When the hexagonal AgAlO2(11-20)/orthorhombic ScAlN2(100) [wurtzite (11-20)] heterojunction is calculated with r2SCAN+rVV10 with HSE06 band edges, the valence-band edge of AgAlO2 above that of ScAlN2 is -0.76 eV and the conduction-band edge of AgAlO2 above that of ScAlN2 is -2.10 eV.